Calculated properties

| crystal | system | functional | remark | result |
|---|---|---|---|---|
| pre-reaction complex of the gas-phase oxidative addition PtCl2(CO)2 + N2H4 → Pt(NH2)2Cl2(CO)2 | singlet | ωB97X-D3(BJ) | - | entropy change from the isolated reactants at 298 K and 1 bar -136.3 J/(mol K); Hirshfeld fragment charge (first reactant) -0.01 e |
| clean m-HfO2(-111) | F atom (in C4F5; bonded to C; F-C 1.30 Å; one of 2 alike) of reacted hexafluorobutadiene (split into C4F5 (on Hf and O) and F (on Hf)), coverage 0.76 per nm² | r²SCAN on r²SCAN+rVV10 geometries | other products may be lower | Bader atomic charge q(F) in the electronic ground state -0.63 e; Bader charge on F in the core-hole state, including the charge of the hole 0.08 e; ΔN_Bader of the adsorbate (core-hole state minus ground state, overestimates charge transfer) 0.15; difference between the highest and lowest initial-state F 1s shifts of like atoms 0.06 eV |
| bare Co(0001) | surface Co atom (bonded to 9 Co, and to F of the adsorbate; 0.1 Å above the adsorbate-free surface's top heavy atom; one of 4 alike) beside reacted F2 (split into 2 × F (on Co)), coverage 1.19 per nm² | r²SCAN on r²SCAN+rVV10 geometries | other products may be lower | Bader atomic charge q(Co) in the electronic ground state 0.20 e; Bader charge on Co in the core-hole state, including the charge of the hole 0.06 e; Co atomic spin moment (ground state) 1.95 μB; Co local magnetic moment (spin part, with core hole) 0.61 μB |
| wurtzite AlN doped with 25% B on the cation sites, with the dopants aligned in continuous columns along the c axis | stress-free, Al36B12N48 cell | r²SCAN+rVV10 | this method missed its lab check | k_t² 4.1 % |
| clean (110) surface of molybdenum | reaction [C5H7O2]* + Mo(C6H6)2 → [C5H7O2]Mo(C6H6)* + C6H6 at a full inhibitor layer of acetylacetone (enol) (bound by Hacac → C5H7O2* + ½ H2; 3.3 per nm²), 1.54 nm² cell | r²SCAN+rVV10 | not checked against measurements; a structure isn't fully relaxed; from a constrained structure, not a true saddle; the true top may be higher | ΔETS (vs. separated reactants) 1.08 eV |
| aqueous-phase H3O⁺-promoted hydrolysis of the Si–N linkage in a Si(OSiH3)3-NHSiH3 cluster representing silicon oxynitride | 3 further explicit waters, etchant at 1 mol/L, associative path | r²SCAN-D4/SMD//B3LYP-D4 | this method missed its lab check; the change with temperature is unreliable; ωB97M-V's Si-N barriers are far below those from measured etch rates | decadic logarithm of the Eyring–Polanyi rate per bond in s⁻¹ at 80 °C with etchant at 1 mol dm⁻³ 2.6; decadic logarithm of the Eyring–Polanyi rate per bond in s⁻¹ at 160 °C with etchant at 1 mol dm⁻³ 2.7 |
| gaseous GaMe2Et | - | PBE0-D3(BJ) | - | permanent dipole moment 0.10 D; orbital energy of the HOMO -7.00 eV; calculated H-L gap 6.46 eV; zero-point correction 355.4 kJ/mol; standard absolute molar entropy, 298 K 402 J/(mol K); strongest IR band position (harmonic) 3029 cm⁻¹ |
| Al-doped m-HfO2 (P21/c), 12.5 cat% Al, with 3.12% compensating O vacancies | stress-free, one quasi-random Hf28Al4O62 cell | r²SCAN+rVV10 | - | unit-cell angle β 98.7 degrees; volume per cation site 33.21 Å3 |
| dissociation of Al(N(CH3)2)3Cl* into Al(N(CH3)2)2Cl* and N(CH3)2* on Al/Sc-terminated Al3Sc(111) | - | rev-vdW-DF2 | this method puts whole depositions too far uphill | energy change of the surface reaction, each species adsorbed on its own -0.04 eV |
| amorphous indium-gallium oxide (1:1 In:Ga) | Ga atom (bonded to 4 O; 3.52 Å from the defect) at an O vacancy holding one H (charge +1; as H on metal; the missing O was bonded to 2 In and 1 Ga; nearest metals In at 1.8 Å, In at 2.0 Å, Ga at 2.8 Å, In at 3.6 Å and Ga at 3.7 Å) | HSE06 on r²SCAN geometries | such values missed their lab check; a learned potential made the glass; includes a lasting rearrangement of the glass | ⁷¹Ga quadrupolar coupling constant C_Q -4.1 MHz |
| amorphous gallium-zinc oxide (5:1 Ga:Zn) | Ga atom (bonded to 4 O; 3.93 Å from the defect) at an O vacancy (charge 0; the missing O was bonded to 3 Ga; nearest metals Ga at 1.6 Å, Ga at 1.6 Å, Ga at 2.3 Å, Ga at 3.3 Å and Ga at 3.7 Å) | r²SCAN | not checked against measurements; a learned potential made the glass; with the core hole its sign may differ | initial-state Ga 1s core-level binding energy shift relative to the Ga average in the defect-free film -0.09 eV; Ga 1s binding energy shift without final-state effects, relative to the same atom in the absence of the defect 0.20 eV |
| hydroxylated monoclinic ZrO2(-111), with 4.5 bridging OH per nm² | surface Zr atom (bonded to 6 O, and to 2 O of the adsorbate; 1.1 Å below the adsorbate-free surface's top heavy atom) beside reacted acetylacetone (enol) (split into C5H7O2 (on Zr) and H (on O)), coverage 0.75 per nm² | HSE06 ΔSCF on r²SCAN+rVV10 geometries | its lab check passed, but had no case like this; its calibration, in a metal, may not carry over; other products may be lower; less sure for a transition metal in a compound | Zr 3d5/2 binding energy (referenced to the vacuum level of the adsorbate-free surface, calibrated to one measured line) 186.62 eV |